* Cr3Si-type V3Ge, fixed V3Si cell: r2SCAN net magnetic moment μ 0.13 Bohr magnetons per atom
* CsCl-type iron monoaluminide, +1.2% (001) biaxial strain: PBEsol net magnetic moment μ 0.36 Bohr magnetons per atom